Simulation summary

non-crystalline InGaZnO₄, Ga atom (bonded to 5 O; 3.89 Å from the defect) at an O vacancy holding two H (charge 0; as two H on metals; the missing O was bonded to 3 In and 1 Zn; nearest metals Zn at 1.9 Å, In at 2.2 Å, In at 2.2 Å, In at 2.3 Å and Zn at 3.0 Å)
functional: r2SCAN meta-GGA
remark: not checked against measurements; a learned potential made the glass; with the core hole its sign may differ
initial-state ΔBE(Ga 1s) vs. the Ga mean in the defect-free film: 0.11 eV
ΔEB(Ga 1s, initial state) with respect to the same site in the defect-free cell: 0.22 eV

amorphous oxide with a metal composition of In:Ga:Zn = 2:2:1, Ga atom (bonded to 4 O; 2.32 Å from the defect) at interstitial H (charge -1; as a hydroxyl; nearest metals Ga at 2.3 Å, In at 2.4 Å, In at 2.4 Å, Zn at 2.5 Å and Ga at 2.5 Å)
functional: r2SCAN meta-GGA
remark: not checked against measurements; a learned potential made the glass; it may ionize in a larger cell; metals trap two of the electrons, and in HSE06 such forms are almost never as stable as charge +1; without the cell's charged background, about 0.2 eV higher per unit of positive charge; with the core hole its sign may differ
initial-state ΔBE(Ga 1s) vs. the Ga mean in the defect-free film: -0.14 eV
ΔEB(Ga 1s, initial state) with respect to the same site in the defect-free cell: 0.20 eV

amorphous Ga-Zn oxide (Ga:Zn = 5:1), Ga atom (bonded to 4 O; 3.31 Å from the defect) at interstitial H (charge -1; as H on metal; nearest metals Ga at 1.6 Å, Ga at 2.5 Å, Ga at 2.8 Å, Ga at 3.0 Å and Ga at 3.3 Å)
functional: r2SCAN meta-GGA
remark: not checked against measurements; a learned potential made the glass; usually not the lowest form at this charge; without the cell's charged background, about 0.2 eV higher per unit of positive charge; with the core hole its sign may differ
initial-state ΔBE(Ga 1s) vs. the Ga mean in the defect-free film: -0.54 eV
ΔEB(Ga 1s, initial state) with respect to the same site in the defect-free cell: -0.16 eV

amorphous Ga2O3, Ga atom (bonded to 4 O; 3.59 Å from the defect) at an O vacancy holding one H (charge -1; as H on metal; the missing O was bonded to 3 Ga; nearest metals Ga at 1.1 Å, Ga at 1.6 Å, Ga at 2.5 Å, Ga at 3.1 Å and Ga at 3.4 Å)
functional: r2SCAN meta-GGA
remark: not checked against measurements; a learned potential made the glass; metals trap two of the electrons, and in HSE06 such forms are almost never as stable as charge +1; without the cell's charged background, about 0.2 eV higher per unit of positive charge; with the core hole its sign may differ
initial-state ΔBE(Ga 1s) vs. the Ga mean in the defect-free film: 0.46 eV
ΔEB(Ga 1s, initial state) with respect to the same site in the defect-free cell: 0.15 eV

amorphous oxide with a metal composition of In:Ga:Zn = 1:3:2, Ga atom (bonded to 4 O; 3.49 Å from the defect) at an O vacancy (charge 0; the missing O was bonded to 3 Ga; nearest metals Ga at 1.4 Å, Ga at 1.6 Å, Ga at 3.3 Å, Zn at 3.3 Å and Zn at 3.3 Å)
functional: r2SCAN meta-GGA
remark: not checked against measurements; a learned potential made the glass; with the core hole its sign may differ
initial-state ΔBE(Ga 1s) vs. the Ga mean in the defect-free film: 0.01 eV
ΔEB(Ga 1s, initial state) with respect to the same site in the defect-free cell: -0.13 eV

amorphous oxide of Ga and Zn in the atomic ratio 2:1, Ga atom (bonded to 4 O; 3.57 Å from the defect) at an O vacancy (charge 0; the missing O was bonded to 3 Ga; nearest metals Ga at 1.4 Å, Ga at 1.6 Å, Ga at 2.3 Å, Ga at 3.4 Å and Zn at 3.4 Å)
functional: r2SCAN meta-GGA
remark: not checked against measurements; a learned potential made the glass; with the core hole its sign may differ
initial-state ΔBE(Ga 1s) vs. the Ga mean in the defect-free film: -0.25 eV
ΔEB(Ga 1s, initial state) with respect to the same site in the defect-free cell: -0.07 eV

amorphous oxide with a metal composition of In:Ga:Zn = 1:4:1, Ga atom (with a share of the trapped electrons; neighbours O at 1.90, 1.91 and 1.98 Å; nearest metal Ga at 2.67 Å; 1.31 Å from the defect) at an O vacancy (charge 0; the missing O was bonded to 1 In and 2 Ga; nearest metals Ga at 1.3 Å, Ga at 1.7 Å, In at 2.5 Å, Ga at 3.1 Å and Ga at 3.4 Å)
functional: r2SCAN meta-GGA
remark: not checked against measurements; a learned potential made the glass; with the core hole its sign may differ
initial-state ΔBE(Ga 1s) vs. the Ga mean in the defect-free film: 0.37 eV
ΔEB(Ga 1s, initial state) with respect to the same site in the defect-free cell: 0.17 eV

amorphous oxide with a metal composition of In:Ga:Zn = 2:1:2, Ga atom (bonded to 5 O; to 4 O without the defect; 2.46 Å from the defect) at interstitial H (charge +1; as a hydroxyl; nearest metals Ga at 2.3 Å, Zn at 2.4 Å, Ga at 2.5 Å, Ga at 2.9 Å and In at 3.3 Å)
functional: r2SCAN meta-GGA
remark: not checked against measurements; a learned potential made the glass; includes a lasting rearrangement of the glass; without the cell's charged background, about 0.2 eV higher per unit of positive charge; with the core hole its sign may differ
initial-state ΔBE(Ga 1s) vs. the Ga mean in the defect-free film: -0.06 eV
ΔEB(Ga 1s, initial state) with respect to the same site in the defect-free cell: 0.00 eV

amorphous oxide with a metal composition of In:Ga:Zn = 3:1:2, Ga atom (bonded to 4 O; 3.56 Å from the defect) at an O vacancy (charge 0; the missing O was bonded to 3 In; nearest metals In at 1.8 Å, In at 1.8 Å, In at 2.1 Å, Ga at 3.6 Å and Zn at 3.7 Å)
functional: r2SCAN meta-GGA
remark: not checked against measurements; a learned potential made the glass; with the core hole its sign may differ
initial-state ΔBE(Ga 1s) vs. the Ga mean in the defect-free film: -0.10 eV
ΔEB(Ga 1s, initial state) with respect to the same site in the defect-free cell: -0.05 eV

amorphous oxide with a metal composition of In:Ga:Zn = 1:3:6, Ga atom (bonded to 4 O; 2.91 Å from the defect) at an O vacancy holding two H (charge +2; as one H on metal and a hydroxyl; the missing O was bonded to 1 In, 1 Ga and 2 Zn; nearest metals Ga at 1.9 Å, Zn at 2.0 Å, Zn at 2.2 Å, In at 3.1 Å and Ga at 3.5 Å)
functional: r2SCAN meta-GGA
remark: not checked against measurements; a learned potential made the glass; without the cell's charged background, about 0.2 eV higher per unit of positive charge; with the core hole its sign may differ
initial-state ΔBE(Ga 1s) vs. the Ga mean in the defect-free film: -0.07 eV
ΔEB(Ga 1s, initial state) with respect to the same site in the defect-free cell: 0.11 eV

amorphous oxide with a metal composition of In:Ga:Zn = 2:1:1, Ga atom (with a share of the trapped electrons; neighbours O at 1.82, 1.83 and 1.91 Å; nearest metal Ga at 2.48 Å; 3.33 Å from the defect) at an O vacancy holding one H (charge -1; as H on metal; the missing O was bonded to 1 In, 1 Ga and 1 Zn; nearest metals Zn at 1.9 Å, In at 2.2 Å, Ga at 2.4 Å, Ga at 3.0 Å and Ga at 3.4 Å)
functional: r2SCAN meta-GGA
remark: not checked against measurements; a learned potential made the glass; metals trap two of the electrons, and in HSE06 such forms are almost never as stable as charge +1; includes a lasting rearrangement of the glass; without the cell's charged background, about 0.2 eV higher per unit of positive charge; with the core hole its sign may differ
initial-state ΔBE(Ga 1s) vs. the Ga mean in the defect-free film: -0.13 eV
ΔEB(Ga 1s, initial state) with respect to the same site in the defect-free cell: 0.03 eV

amorphous In-Ga oxide (In:Ga = 3:1), Ga atom (bonded to 4 O; 3.84 Å from the defect) at interstitial H (charge -1; as a hydroxyl; nearest metals In at 2.5 Å, In at 2.7 Å, In at 2.7 Å, In at 2.7 Å and In at 2.8 Å)
functional: r2SCAN meta-GGA
remark: not checked against measurements; a learned potential made the glass; it may ionize in a larger cell; metals trap two of the electrons, and in HSE06 such forms are almost never as stable as charge +1; without the cell's charged background, about 0.2 eV higher per unit of positive charge; with the core hole its sign may differ
initial-state ΔBE(Ga 1s) vs. the Ga mean in the defect-free film: 0.00 eV
ΔEB(Ga 1s, initial state) with respect to the same site in the defect-free cell: -0.03 eV

amorphous oxide of In and Ga in the atomic ratio 1:5, Ga atom (bonded to 4 O; 2.82 Å from the defect) at an O vacancy (charge +2; the missing O was bonded to 1 In and 3 Ga; nearest metals In at 2.0 Å, Ga at 2.2 Å, Ga at 2.4 Å, Ga at 2.8 Å and Ga at 3.3 Å)
functional: r2SCAN meta-GGA
remark: not checked against measurements; a learned potential made the glass; includes a lasting rearrangement of the glass; without the cell's charged background, about 0.2 eV higher per unit of positive charge; with the core hole its sign may differ
initial-state ΔBE(Ga 1s) vs. the Ga mean in the defect-free film: 0.69 eV
ΔEB(Ga 1s, initial state) with respect to the same site in the defect-free cell: 0.20 eV

amorphous In-Ga-Zn oxide (In:Ga:Zn = 2:3:1), Ga atom (bonded to 4 O; 3.53 Å from the defect) at an O vacancy holding one H (charge +1; as H on metal; the missing O was bonded to 1 In and 2 Ga; nearest metals Ga at 2.0 Å, In at 2.0 Å, Ga at 2.4 Å, Ga at 3.5 Å and Zn at 3.5 Å)
functional: r2SCAN meta-GGA
remark: not checked against measurements; a learned potential made the glass; without the cell's charged background, about 0.2 eV higher per unit of positive charge; with the core hole its sign may differ
initial-state ΔBE(Ga 1s) vs. the Ga mean in the defect-free film: -0.16 eV
ΔEB(Ga 1s, initial state) with respect to the same site in the defect-free cell: 0.08 eV

amorphous oxide of Ga and Zn in the atomic ratio 1:1, Ga atom (bonded to 4 O; 2.76 Å from the defect) at interstitial H (charge -1; as a hydroxyl; nearest metals Ga at 2.4 Å, Zn at 2.4 Å, Ga at 2.7 Å, Ga at 2.8 Å and Ga at 2.8 Å)
functional: r2SCAN meta-GGA
remark: not checked against measurements; a learned potential made the glass; metals trap two of the electrons, and in HSE06 such forms are almost never as stable as charge +1; includes a lasting rearrangement of the glass; without the cell's charged background, about 0.2 eV higher per unit of positive charge; with the core hole its sign may differ
initial-state ΔBE(Ga 1s) vs. the Ga mean in the defect-free film: -0.10 eV
ΔEB(Ga 1s, initial state) with respect to the same site in the defect-free cell: 0.21 eV